First-principles data

Sc5Si2Te (Fmmm), neutral Te antisite on the Sc site (TeSc) (9-fold site), 32-atom cell by HSE12 => density of states within about 0.4 eV of the Fermi energy 0.668 states/eV per atom